DFT results

metathesis reaction WF6 + SiH2I2 → WF5I + SiH2FI in the gas phase; ωB97X-D3(BJ); W-I distance (new bond in the first product) 2.60 Å; W-I Mayer bond order (new bond in the first product) 1.25; Hirshfeld charge on the W in the first product 0.85 e; Si-F distance (new bond in the second product) 1.60 Å; Si-F Mayer bond order (new bond in the second product) 1.11; Hirshfeld charge on the Si in the second product 0.39 e